Crystal	Symmetry	Method	λe-ph	Electron MFP at 300 K [nm]
cubic Cu7Al	Fm-3m	r²SCAN	0.181	24.70